DFT results

Calculations on a film, in (010) orientation, of ordered NiGe0.5Si0.5 (about 12 Å thick (on the ordered crystal's own axes), with Ta for the outermost Ge) with LDA yield an average DOS within approximately ±0.2 eV of the Fermi level of 0.624 states/eV per atom.
Calculations on the (010) facet of frohbergite (FeTe2) (12.3 Å film) with PBEsol yield an average DOS within approximately ±0.2 eV of the Fermi level of 0.745 states/eV per atom, a spin polarization near the Fermi level of -46.43 % and a maximum local spin moment of 1.461 μ_B.
Calculations on a 2D sheet of Bi2Te3-type In2Te3 (2 layers) with LDA yield an average DOS within approximately ±0.2 eV of the Fermi level of 0.390 states/eV per atom.
With PBE, we obtain for AlAuLaMg [No. 216] an average DOS within approximately ±0.2 eV of the Fermi level of 0.437 states/eV per atom, a mean Fermi velocity ⟨vF⟩ of 6.718 10⁵ m/s, a G_Hill of 16.41 GPa, a Hill Young's modulus EH of 45.24 GPa, an elastic tensor component C11 of 79.69 GPa and an elastic tensor component C12 of 52.93 GPa.
Calculations on the (100) facet of Al2Ba3Si2 [No. 71] (4.3 Å film) with PBE yield an average DOS within approximately ±0.2 eV of the Fermi level of 1.046 states/eV per atom.
With PBE, we obtain for the (110) facet of CaF2-type In2Au (4.7 Å film) an average DOS within approximately ±0.2 eV of the Fermi level of 0.557 states/eV per atom.
Calculations on Pt3Se5S [No. 146] with PBE (remark: doubtful) yield an average DOS within approximately ±0.2 eV of the Fermi level of 0.189 states/eV per atom.
With PBEsol, we obtain for the (100) facet of NiPtGeSi [No. 31] (8.7 Å film) an average DOS within approximately ±0.2 eV of the Fermi level of 0.459 states/eV per atom.
With PBE, we obtain for the (100) facet of NiPdSi2 [No. 31] (8.5 Å film) an average DOS within approximately ±0.2 eV of the Fermi level of 0.419 states/eV per atom.
Calculations on Mn [No. 225] with revPBE (remark: doubtful) yield an average DOS within approximately ±0.2 eV of the Fermi level of 1.474 states/eV per atom and a mean Fermi velocity ⟨vF⟩ of 4.020 10⁵ m/s.
Calculations on the (001) facet of Ta2ZrSi6 [No. 21] (13.4 Å film) with PBE yield an average DOS within approximately ±0.2 eV of the Fermi level of 0.431 states/eV per atom.
Calculations on the (110) facet of CuAl [No. 123] (7.9 Å film) with PBE yield an average DOS within approximately ±0.2 eV of the Fermi level of 0.332 states/eV per atom.